Simulation summary

Task: estimate the r²SCAN result for the (100) surface of MgZn2Te3 [Imm2] (10.9 Å film).
Answer: VBM depth below vacuum 5.63 eV

Task: estimate the r²SCAN result for BeFeCo2 [Fm-3m] (remark: doubtful: it includes the strain energy of another functional's geometry).
Answer: alloy formation enthalpy from the Pm-3m parent compounds BeCo and FeCo 46.86 meV per atom

Task: estimate the PBE result for O-site Br (next to 2 Ta) in TaNbO5 [Pm] (1 in 20) (remark: doubtful: it includes the strain energy of another functional's geometry).
Answer: substitutional energy 4.42 eV

Q: What does PBE give for the chalcopyrite copper aluminum ditelluride (110) surface (8.6 Å film)?
A: The EA is 4.03 eV.

Q: What does r²SCAN give for a neutral Ca vacancy in Ba2CaWO6 [I4/m] (40-atom cell, from the pure elements)?
A: The defect formation enthalpy ΔHf is 10.08 eV.

Task: estimate the PET-OMAD-S (machine-learned potential) result for the zinc-blende indium antimonide (110) surface (7.0 Å film).
Answer: surface energy per unit area 0.44 J/m2

Task: estimate the PBEsol result for the ordered Ge0.5Si0.5O2 (110) surface [C2221] (10.0 Å film).
Answer: VBM depth below vacuum 8.06 eV

Q: What does PBE give for the (010) surface of Ba2LaNbO6 [C2/m] (6.1 Å film)?
A: The VBM depth below vacuum is 4.58 eV.

Q: What does PET-MAD-S 1.6 (machine-learned potential) give for NaAgSc2TeSe3 [Pmmm]?
A: The formation energy from the elements is -1.29 eV/atom.

Q: What does LDA give for Cs2Ge2Cl3Br3 [Cm] (remark: doubtful: the gap is so narrow that the bands may be inverted)?
A: The me* is 0.07 m_e.

Task: estimate the PBE result for the w-indium nitride (10-10) surface (6.1 Å film).
Answer: VBM depth below vacuum 5.18 eV

Q: What does PET-OMat-S (machine-learned potential) give for In4Ga2P3As3 [Cm]?
A: The average volume per atom is 26.1 Å³ per atom.

Q: What does AM05 give for Pd6Si2Ge [P-6]?
A: The density of states within about 0.4 eV of the Fermi energy is 0.213 states/eV per atom and the alloy formation enthalpy from the P31m parent compounds Pd2Si and Pd2Ge is -14.19 meV per atom.

Q: What does PBE give for the CdZn2O3 (010) surface [Imm2] (5.1 Å film)?
A: The surface energy per unit area is 0.84 J/m2.

Q: What does PBE give for the (100) surface of orthorhombic MgSiN2 [Pna21] (8.0 Å film)?
A: The VBM depth below vacuum is 4.79 eV.

Q: What does PBEsol give for the ordered Ga0.25Al0.75As0.75Sb0.25 (010) surface [Cm] (10.2 Å film)?
A: The EA is 4.52 eV.

Task: estimate the PBE result for Ga-site Pb in A15 Nb3Ga (1 in 8) (remark: doubtful: it includes the strain energy of another functional's geometry).
Answer: substitutional energy 1.30 eV

Task: estimate the PBEsol result for a two-dimensional crystal of ordered In0.5Ga0.5S [R3m] (3 layers).
Answer: direction-averaged hole mass mh (harmonic mean) 3.659 m_e

Q: What does optB88-vdW give for Ge substituting for Ga in GaAlBi2 [P-4m2] (1 in 8) (remark: doubtful: it includes the strain energy of another functional's geometry)?
A: The substitutional energy is 0.54 eV.

Task: estimate the PBEsol result for Y3LuNi4Sb4 [P-43m].
Answer: average volume per atom 20.3 Å³ per atom

Task: estimate the rSCAN result for the orthorhombic barium iodide (001) surface (21.7 Å film).
Answer: calculated band gap 3.90 eV

Q: What does revTPSS give for the (010) surface of Cd3Se2S [Cmc21] (11.0 Å film) (remark: doubtful: it includes the strain energy of another functional's geometry)?
A: The surface energy per unit area is 0.27 J/m2.

Task: estimate the HSE06@PBE result for the 2H-silver aluminate (11-20) surface (4.3 Å film).
Answer: EA 3.41 eV

Task: estimate the PBEsol result for a neutral N vacancy in HfNbCN [P-6m2] (32-atom cell).
Answer: average outward movement of the atoms coordinating the defect site 0.016 Å and max. displacement of host atoms 0.074 Å

Q: What does PET-MAD-S 1.6 (machine-learned potential) give for ordered Ta0.5Nb0.5Te4 [P422]?
A: The average volume per atom is 30.4 Å³ per atom.

Q: What does PBE give for the TiPtSiGe (100) surface [Pmn21] (3.6 Å film)?
A: The EA is 4.04 eV.

Q: What does r2SCAN+rVV10 give for a two-dimensional crystal of BiSbS3 [R3m] (1 layer) (remark: doubtful: it includes the strain energy of another functional's geometry)?
A: The formation energy from the elements is -0.34 eV/atom.

Q: What does r2SCAN+rVV10 give for Se-site Cl (site 2 of 4) in ordered NbW0.5Mo0.5Se4 [Pmm2] (1 in 16)?
A: The density of states within about 0.4 eV of the Fermi energy is 0.291 states/eV per atom.

Task: estimate the PET-OMat-S (machine-learned potential) result for Al substituting for Zn in cubic perovskite RbZnF3 [Pm-3m] (1 in 8).
Answer: substitutional energy -3.06 eV

Q: What does MACE-MPA-0+D3(BJ) (machine-learned potential) give for a neutral Se vacancy (site 3 of 4) in ordered W0.5Mo0.5SSe [P3m1] (36-atom cell, from the pure elements)?
A: The defect formation enthalpy ΔHf is 2.62 eV.

Task: estimate the PBE result for the FeB-type titanium monosilicide (100) surface [Pnma] (6.5 Å film).
Answer: E_vac − EF 2.64 eV

Q: What does LDA give for Ca3BN3 [P4/mmm]?
A: The calculated lowest direct band-gap energy E_dir is 0.450 eV.